First-principles data

InP (space group F-43m), Ti substituting for In at the P core of a 90° Shockley partial, Burgers vector 1/6⟨112⟩, line along ⟨110⟩, glide plane (111), core structure: glide set, with the double-period reconstruction, one defect per 16.7 Å of line; r2SCAN meta-GGA; shortest bond length of Ti at the dislocation core in the 0 charge state: 2.40 Å; net atomic charge of Ti at the dislocation core from Löwdin population analysis, charge state 0: 0.92 e; m_Hirshfeld(Ti) at the dislocation core, q = 0: 0.83 μB; core-centre distance of the minimum-energy site, charge 0: 2.6 Å; excess Voronoi volume of its most stable site in the clean dislocation core, for charge state 0: -0.1 %